Simulation summary

| Crystal | System | Functional | Remark | Result |
|---|---|---|---|---|
| gaseous AlOBr⁻ | doublet, anion of: bromooxoaluminium | ωB97X-D3(BJ) | - | Hirshfeld charge on the Al atom 0.10 e; Hirshfeld charge on the O atom -0.71 e; Hirshfeld charge on the Br atom -0.39 e; Hirshfeld spin population on the Al atom 0.71; Hirshfeld spin population on the O atom 0.16; Hirshfeld spin population on the Br atom 0.13 |
| MoF6* → MoF5* + F* on Mo(110) with 7.1 × 10¹⁴ F atoms/cm² present beforehand | 1.12 nm² cell | rev-vdW-DF2 | this method missed its lab check on clean surfaces' barriers; the layer rearranges into a higher form than its reference, and a lower one may exist; no saddle, as the path falls straight to the products; further bonds break past the saddle; the top lies below the separated reactants or products | energy of the proposed path's top relative to the gas-phase reactant -1.91 eV |